{"formula": "cubic K₂TaNbO₆", "sg": "Fm-3m", "xc": "DFT-PBEsol", "V/N [Å^3/atom]": 13}
{"formula": "orthorhombic Mn₃FeZn₂Al₂", "sg": "Fmmm", "xc": "MACE-MPA-0 (machine-learned potential)", "formation energy from the elements [eV/atom]": -0.1}
{"formula": "monoclinic C₁₆H₁₀ZnN₄S₄", "sg": "C2", "case": "biaxial ε_∥ = +1%, (010) plane", "xc": "r2SCAN+D3(BJ)", "maximum distance from H to its first-shell neighbors [Å]": 1.083, "strain along the (010) plane normal [%]": -0.714}
{"formula": "orthorhombic Ir₂Rh₄Al₃Ga₃", "sg": "Pmmm", "case": "+1.6% strain applied along the [100] axis", "xc": "DFT-r2SCAN", "V/N [Å^3/atom]": 13}
{"formula": "Mg2MoS5", "sg": "Cmcm", "case": "at 15 GPa", "xc": "DFT-PBEsol", "electronic density of states near the Fermi level (within about 0.4 eV) [states/eV per atom]": 0.384}
{"formula": "orthorhombic TiNbGe₂Si₂", "sg": "F222", "xc": "optB88-vdW", "theoretical band gap [eV]": 0.0}
{"formula": "monoclinic FrNa₂LiCu₂P₂", "sg": "C2/m", "case": "at 2 GPa", "xc": "DFT-HSE06", "theoretical band gap [eV]": 1.1}
{"formula": "monoclinic NbWCoAl₆", "sg": "P2", "xc": "DFT-r2SCAN", "electronic density of states near the Fermi level (within about 0.2 eV) [states/eV per atom]": 0.468}